Compound & Space group & Case & Method & Remark & Result \\
\hline
aqueous-phase [Fe(C2HO4)(H2O)4]+ & - & octahedral, quintet, ligand bound by 2 carboxyl O, protonated at carboxyl O; ligand, in any protonation state: oxalate & B3LYP-D4/C-PCM with 12 explicit outer waters & - & ⟨r(Fe–O_carboxyl)⟩ 2.178 Å; mean iron–oxygen distance for inner-sphere water ligands 2.150 Å; number of H-bonds donated by the solute to the outer waters 9; number of hydrogen bonds donated to the solute by outer-shell water molecules 5 \\
C & Fd-3m & In on C's site, charge +1, spin 1, about C3v symmetry, nucleus: C with 4 C at 1.52 to 1.55 Å, 2.28 Å from the atom with the most spin, mean of 6 alike & r²SCAN on HSE06 geometries & - & atomic spin population (Voronoi partitioning) 0.039 electrons \\
the reaction Co(tmeda)Cl* + Al(CH3)3Cl* → Co(tmeda)(CH3)Cl* + Al(CH3)2Cl* on Co(0001) & - & tmeda: tetramethylethylenediamine & harmonic transition-state theory on optB88-vdW//rev-vdW-DF2 & the same calculation in rev-vdW-DF2 missed its lab check on barriers; a pose with a barely broken bond is lower; a bond is so stretched that an adsorbate may be little more than its pieces; the barrier may be far too high, as the path may not begin at the reactant's lowest pose; the path's real top is probably higher; only an estimate, as no saddle converged; a reactant or product has no intact minimum & log10 of the forward reaction rate per site in s⁻¹ at unit coverages and 200 °C -0.1; log10 of the forward reaction rate per site in s⁻¹ at unit coverages and 300 °C 1.9; log10 of the forward reaction rate per site in s⁻¹ at unit coverages and 400 °C 3.3 \\
monoclinic HfO2 & P21/c & N on O's site next to a vacancy of O, on the O site with 4 Hf neighbours at a mean 2.20 Å and the O site with 4 Hf neighbours at a mean 2.20 Å, net spin 0 μB at charge -1 and 1 μB at charge -2, in a metastable form at charge -2 & DFT-HSE06 & the pair isn't bound at some charges; such energies were too low in their lab check & vertical excitation energy from the defect level to the CBM, initial charge state -2 0.84 eV \\
ferroelectric Pca2_1 Hf0.5Zr0.5O2(001) film sandwiched between Ta-terminated TaN(111) electrodes under short-circuit conditions & - & 8 cation planes thick, ordered alloy, rock-salt TaN strained to fit the film, abrupt single-domain model, polarization counted from cubic fluorite, with 1 O removed for each outermost cation at its top interface, polarized toward the top interface & PBEsol on r²SCAN+rVV10 geometries & not checked against measurements; an electrode reconstructed & out-of-plane electric field in the film (negative when opposite to the polarization) -1.9 MV/cm \\
indium(III) phosphide & F-43m & Ga_P substitutional defect at a 30° Shockley partial with In core, Burgers vector 1/6⟨112⟩, line along ⟨110⟩, glide plane (111), core structure: glide set, with its core atoms paired along the line, one defect per 16.7 Å of line & DFT-r2SCAN & - & nearest-neighbor distance of Ga at the dislocation core, charge state 0 2.53 Å; Löwdin charge on Ga at the dislocation core in charge state 0 -0.47 e; distance r from the core center, most stable site, charge state 0 2.2 Å; ΔV/V (Voronoi) of its most favorable site in the clean core (q = 0) 0.0 % \\
CHCHCHC(ads) → CHCHC(ads) + CH(ads) on Al/Cu-terminated θ CuAl2(101) & - & - & harmonic transition-state theory on r²SCAN+rVV10//rev-vdW-DF2 & the same calculation in rev-vdW-DF2 missed its lab check on barriers & log10 of the forward rate constant in s⁻¹ at 200 °C -3.9; log10 of the forward rate constant in s⁻¹ at 300 °C -1.0; log10 of the forward rate constant in s⁻¹ at 400 °C 1.1; 300 °C reverse rate constant per site at unit coverages, log10(k/s⁻¹) 0.8 \\
HfSiO4 & I41/amd & Cu on Hf's site, charge +1, spin 2, about C1 symmetry, nucleus: Si with 4 O at 1.60 to 1.71 Å, 4.11 Å from the atom with the most spin & r²SCAN on HSE06 geometries & a lower, rearranged state exists & atomic spin population (Voronoi partitioning) -0.012 electrons \\
Mo & Im-3m & cleavage through a sheet of Bi on Mo sites in the (100) plane, 2.52 Bi per nm² or 1 per 4 primitive cells of the plane, neutral cell, cut between atomic planes 1.58 Å apart & DFT-r2SCAN & not checked against measurements; r2SCAN probably overstates the clean faces' magnetism & ideal work of separation to form two relaxed surfaces 4.99 J/m^2 \\
gallium(III) phosphide & - & phosphorus-site chlorine, charge 0, atom: Ga with 3 P at 2.37 to 2.65 Å, 1 Ga at 2.71 Å and 1 Cl at 2.90 Å, 2.9 Å from the defect & PBEsol ΔSCF on r²SCAN geometries & such values missed their lab check, which had only other elements; one k-point can split like atoms by about 0.3 eV & Ga 2p core-level shift relative to the perfect crystal -0.32 eV \\
amorphous In-Ga-Zn oxide (In:Ga:Zn = 2:1:2) & - & Zn atom (bonded to 4 O at 1.94 to 2.05 Å) (the higher in coupling of 2 such), defect-free, quenched sample 5 & DFT-r2SCAN & such values missed their lab check; a learned potential made the glass & C_Q(⁶⁷Zn) 24.9 MHz; asymmetry parameter η of the electric field gradient tensor 0.20 \\
Si2H6* dissociation to SiH3SiH2* + H* on the (111) face of Si-terminated NiSi2 carrying 7.8 CO per nm² & - & simulation cell of 1.15 nm² in the surface plane & optB88-vdW//rev-vdW-DF2 & the same calculation in rev-vdW-DF2 missed its lab check on clean surfaces' barriers; the layer has a lower arrangement that the search missed; the surface itself rearranges; counts from the reactant's rearranged layer; the top may be too high, as its layer is in a higher form than the reactant's; the layer is metastable; any barrier to entering the layer is left out; only an estimate, as no saddle converged & TS energy vs. gas-phase reactant -0.06 eV \\
amorphous HfO2/monolayer MoS2 stack & - & Hf atom (bonded to 7 O at 2.06 to 2.27 Å; 3.0 Å from the defect's centre; 2.9 Å into the amorphous HfO2 from the interface) at interstitial H (charge +1; 5.4 Å into the amorphous HfO2 from the interface) in a stack & PBEsol ΔSCF on HSE06+D3(BJ) geometries & atoms' shifts narrowly missed their lab check; one small model of the interface; the frozen core made Hf's shifts 21% too large in test molecules & ΔBE(Hf 4f) vs. the interior mean of defect-free amorphous HfO2 0.09 eV; hafnium 4f chemical shift excluding final-state screening, referred to the average photoemission line inside the amorphous HfO2 film without the defect 0.11 eV; final-state shift ΔEFS(Hf 4f) vs. the mean line inside a-HfO2 without the defect -0.02 eV \\
m-zirconium dioxide & - & zirconium-site iridium, charge -3, atom: O with 1 Ir at 2.07 Å and 3 Zr at 2.11 to 2.25 Å, 2.1 Å from the defect & PBEsol ΔSCF on r²SCAN geometries & such values missed their lab check & oxygen 1s core-electron binding energy minus its value at the same site in the defect-free lattice -0.43 eV; O 1s core-level binding energy shift relative to the average over O sites in the perfect crystal -0.21 eV \\
zirconium disilicide & Cmcm & zirconium-site titanium, chemical-potential range limited by precipitation of the pure elements or by vacancies forming spontaneously, without other compounds as competing phases & optB86b-vdW on r²SCAN geometries & not checked against measurements & defect formation energy of dissolved Ti, Zr-rich chemical potentials, bulk Ti reference 0.57 eV; defect formation energy of dissolved Ti, Si-rich chemical potentials, bulk Ti reference -1.44 eV \\
amorphous InGaZnO4 with 6.9 OH/nm² & - & band of the bend of OH bonded to Ga and In (the higher in wavenumber of 2 such; one mode per cell) at the reacting site before the step O-H* + O-HfCl3* → (O)2HfCl2* + HCl (earlier: HfCl4 binds at O-H and loses Cl as HCl), lateral cell size 1.2 nm² & rev-vdW-DF2 & not checked against measurements; one small patch, and a learned potential made the glass & IR intensity per cell with the field normal to the surface 7.8 km/mol \\
Ti2AlC & P6_3/mmc & bound He–vacancy pair, with the vacancy on the Al site,, He adjacent to 3 Ti & DFT-r2SCAN & - & energy quantum of the softest of the three localised helium vibrations with the host held fixed 34 meV; ħω_2 of He in the frozen host (ω1 ≤ ω2 ≤ ω3) 34 meV; highest vibrational mode energy ħω of He (host atoms fixed) 47 meV \\
4H-silicon carbide & - & complex of silicon-site magnesium and a native carbon interstitial, 4H polytype, charge +1, Cs symmetry, local vibrational mode: the 4th highest of 8, in a phonon gap & DFT-r2SCAN & its lab check passed, but had no case like this & harmonic vibrational frequency shift on substituting ¹³C for the defect's ¹²C -1.5 cm-1; harmonic isotopic frequency shift on replacing ²⁴Mg with ²⁶Mg at the defect's Mg site -2.5 cm-1; isotopic shift Δω in the harmonic approximation (¹³C relative to ¹²C at a site 1.89 Å from the Mg of the defect) -13.7 cm-1 \\
RuAl(110) with 9.0 F per nm² on the terrace & - & etch step *RuF3 + *F → RuF4(g) (the Ru is an adatom, and takes F from the terrace), lateral cell area of 1.00 nm² & r²SCAN+rVV10 & not checked against measurements; r2SCAN+rVV10's magnetism here may be an artefact; the initial surface has a lower form & reaction energy to the adsorbed product in its most stable configuration found 0.87 eV \\
the gas-phase dissociative electron attachment e⁻ + Hf(NMe2)3(NSi2H6) → Hf(NMe2)2(NSi2H6) + NMe2⁻ & - & - & PBE0-D3(BJ)//ωB97X-D3(BJ) & not checked against measurements & 0 K thermochemical threshold energy 3.59 eV \\
the reaction SiH4* + Cl* → SiH3* + HCl* on Si-terminated tetragonal MoSi2(112) precovered with 4.8 Cl per nm² & - & 1.24 nm² cell & optB88-vdW//rev-vdW-DF2 & the same calculation in rev-vdW-DF2 missed its lab check on clean surfaces' barriers; the surface itself rearranges; the layer rearranges into a higher form than its reference, and a lower one may exist & Ea relative to separately adsorbed reactants 1.50 eV; reverse Ea relative to isolated adsorbed products 0.86 eV; change in transition-state energy from the clean surface, with both energies relative to the gas 0.49 eV \\
aqueous-phase hydrolysis of the Ge-Si linkage by water in the GeH2(SiH3)-SiH3 cluster representing SiGe & - & direct mechanism in pure water, no adduct, 2 extra explicit H2O & ωB97M-V/SMD//B3LYP-D4 & this method missed its lab check; the change with temperature is unreliable; ωB97M-V's barriers for Ge and SiGe are far above those from measured etch rates & Gibbs free energy of activation ΔG‡ at 80 °C for the greatest climb from the reactants or any previously reached minimum 218.2 kJ mol⁻¹; common logarithm of the transition-state theory (TST) rate per bond per second in pure water at 80 °C -19.4; Gibbs free energy of activation ΔG‡ at 160 °C for the greatest climb from the reactants or any previously reached minimum 230.5 kJ mol⁻¹; common logarithm of the transition-state theory (TST) rate per bond per second in pure water at 160 °C -14.8 \\
gaseous SiH2(iPr) & - & name: dihydrido(isopropyl)silicon & G0W0@ωB97X-D3(BJ)//ωB97X-D3(BJ) & not checked against measurements & EB of occupied level 13 (numbered from the HOMO, degenerate levels grouped) 19.6 eV; EB of occupied level 14 (numbered from the HOMO, degenerate levels grouped) 19.7 eV; EB of occupied level 15 (numbered from the HOMO, degenerate levels grouped) 22.5 eV; EB of occupied level 16 (numbered from the HOMO, degenerate levels grouped) 25.0 eV \\
gas-phase protolysis Ir(CH2CHCHCH2)Cp + HI → Ir(CH2CHCHCH2)I + CpH & - & - & PBE0-D3(BJ)//ωB97X-D3(BJ) & the same calculation in ωB97M-V missed its lab check on activation energies & ΔH‡(298 K) relative to separated reactants on the singlet surface 86.9 kJ mol⁻¹ \\